DFT results

| Formula | Case | Theory | Remark | log10 of the ZPE-corrected forward rate constant in s⁻¹ at 125 °C | log10 of the ZPE-corrected forward rate constant in s⁻¹ at 400 °C |
|---|---|---|---|---|---|
| near-interface V_O at Si(001)/SiO2, interface model 3 | 2.0 Å into the amorphous SiO2 from interface 1, total charge +1, reaction: among the atoms of Si-H-Si, a step that breaks Si-H and forms Si-Si and O-H | HISS + transition-state theory with a kT/h prefactor | one path at one site in one model; a more direct path may be much lower; not checked against measurements | -24.1 | -8.8 |